Relaxed structures from a DFT study of O3 adsorbed on bare Ge(111), with adatoms and rest atoms (2×2)

They can include metastable forms and reference structures, such as a clean host or a free molecule. Learned potentials proposed many of the starting structures, and made any amorphous part.

A slab (Ge75H12O3), relaxed in r2SCAN+rVV10 with the first 36 atoms held:
90
Lattice="13.8561 0 0 -6.928 11.9997 0 0 0 27" pbc="T T F"
H 0.021 0.011 5.003
H 6.934 0.01 5
H 3.463 1.998 5.003
H 10.391 2.024 5.003
H 0.006 4.01 5
H 6.949 4.011 5.003
H 3.463 6.024 5.003
H 10.391 5.998 5.003
H 0.021 8.011 5.003
H 6.934 8.01 5
H -3.465 10.024 5.003
H 3.463 9.998 5.003
Ge 0 0 6.544
Ge 6.928 0 6.544
Ge 3.464 2 6.544
Ge 10.392 2 6.544
Ge 0 4 6.544
Ge 6.928 4 6.544
Ge -3.464 6 6.544
Ge 3.464 6 6.544
Ge 0 8 6.544
Ge 6.928 8 6.544
Ge -3.464 10 6.544
Ge 3.464 10 6.544
Ge 4.619 0 7.36
Ge 11.547 0 7.36
Ge 1.155 2 7.36
Ge 8.083 2 7.36
Ge -2.309 4 7.36
Ge 4.619 4 7.36
Ge 1.155 6 7.36
Ge 8.083 6 7.36
Ge -2.309 8 7.36
Ge 4.619 8 7.36
Ge -5.773 10 7.36
Ge 1.155 10 7.36
Ge 4.633 0.027 9.804
Ge 11.552 0.005 9.844
Ge 1.141 2.034 9.815
Ge 8.024 1.95 9.811
Ge -2.232 4.012 9.777
Ge 4.615 4.021 9.836
Ge 1.112 5.94 9.777
Ge 8.048 6.088 9.806
Ge -2.337 7.97 9.794
Ge 4.717 8.019 9.808
Ge 8.056 9.975 9.824
Ge 1.17 10.076 9.758
Ge 9.239 4.015 10.239
Ge 2.317 7.996 10.225
Ge -1.139 9.969 10.463
Ge -4.628 11.991 10.536
Ge 9.25 0.019 10.743
Ge 5.734 2.027 10.747
Ge 12.69 2.01 10.677
Ge 2.313 4.015 10.688
Ge -1.161 6.02 10.706
Ge 5.772 5.994 10.751
Ge -4.606 8.021 10.751
Ge 5.775 10.032 10.777
Ge 9.239 3.953 12.627
Ge 2.465 7.946 12.604
Ge -0.996 9.866 12.846
Ge -4.524 11.933 12.967
Ge -1.057 2.146 13.131
Ge 2.147 4.028 13.149
Ge -1.045 5.814 13.2
Ge 5.674 2.012 13.27
Ge 5.913 6.158 13.268
Ge 9.14 7.951 13.273
Ge 5.919 9.942 13.3
Ge 2.273 11.975 13.278
Ge 0.211 7.909 13.697
Ge -3.248 9.919 13.717
Ge 10.389 2.101 13.79
Ge 7.078 4.009 13.82
Ge 10.375 5.859 13.759
Ge 3.471 6.047 13.77
Ge 3.469 9.853 13.817
Ge -0.14 11.894 13.818
Ge 0.04 0.114 13.992
Ge 3.287 2.032 14.033
Ge 0.021 3.968 14.429
Ge 6.98 8.035 14.513
Ge 9.303 4 15.227
Ge 2.302 7.965 15.203
O -2.653 10.166 15.49
Ge 2 0.381 15.583
O -0.608 11.417 15.565
O -2.058 11.489 15.585

A slab (Ge75H12O3), relaxed in r2SCAN+rVV10 with the first 36 atoms held:
90
Lattice="13.8561 0 0 -6.928 11.9997 0 0 0 27" pbc="T T F"
H 0.021 0.011 5.003
H 6.934 0.01 5
H 3.463 1.998 5.003
H 10.391 2.024 5.003
H 0.006 4.01 5
H 6.949 4.011 5.003
H 3.463 6.024 5.003
H 10.391 5.998 5.003
H 0.021 8.011 5.003
H 6.934 8.01 5
H -3.465 10.024 5.003
H 3.463 9.998 5.003
Ge 0 0 6.544
Ge 6.928 0 6.544
Ge 3.464 2 6.544
Ge 10.392 2 6.544
Ge 0 4 6.544
Ge 6.928 4 6.544
Ge -3.464 6 6.544
Ge 3.464 6 6.544
Ge 0 8 6.544
Ge 6.928 8 6.544
Ge -3.464 10 6.544
Ge 3.464 10 6.544
Ge 4.619 0 7.36
Ge 11.547 0 7.36
Ge 1.155 2 7.36
Ge 8.083 2 7.36
Ge -2.309 4 7.36
Ge 4.619 4 7.36
Ge 1.155 6 7.36
Ge 8.083 6 7.36
Ge -2.309 8 7.36
Ge 4.619 8 7.36
Ge -5.773 10 7.36
Ge 1.155 10 7.36
Ge 4.633 0.017 9.815
Ge 11.549 -0.001 9.829
Ge 8.039 1.934 9.79
Ge 1.151 2.007 9.809
Ge -2.228 4.008 9.781
Ge 4.635 4 9.824
Ge 1.11 5.946 9.773
Ge 8.039 6.061 9.789
Ge -2.296 7.991 9.837
Ge 4.707 8.004 9.785
Ge 8.077 10.006 9.818
Ge 1.134 10.076 9.79
Ge 9.241 3.996 10.227
Ge 2.317 8 10.223
Ge 2.325 0 10.621
Ge 2.319 4.01 10.622
Ge 9.26 0.01 10.73
Ge 5.769 2.008 10.724
Ge 12.698 2 10.669
Ge -1.151 6.001 10.746
Ge 5.764 5.987 10.727
Ge -4.607 8.015 10.671
Ge -1.166 10.004 10.677
Ge 5.773 10.008 10.705
Ge 9.263 4.013 12.608
Ge 2.32 8.022 12.603
Ge 2.317 0.073 13.107
Ge -1.119 2.117 13.135
Ge 2.206 4.076 13.059
Ge 9.06 0.015 13.234
Ge 5.902 1.917 13.216
Ge 5.881 6.16 13.231
Ge 9.091 7.913 13.186
Ge 5.788 9.827 13.189
Ge -0.981 10.1 13.196
Ge -1.024 5.826 13.265
Ge -3.416 9.945 13.413
Ge 3.434 6.117 13.726
Ge 10.332 2.097 13.75
Ge 3.522 2.157 13.848
Ge 7.07 4.031 13.754
Ge 10.39 5.868 13.78
Ge 0.145 7.958 13.776
Ge 3.381 9.918 13.757
Ge 6.841 11.971 13.77
Ge 0.104 3.891 14.358
Ge 6.91 0.019 14.478
Ge 6.942 8.029 14.471
Ge 9.249 3.992 15.196
Ge 2.333 7.988 15.19
O 0.107 0.112 15.594
O 1.442 0.712 15.649
O 3.312 2.397 15.618
Ge 1.729 2.344 16.491
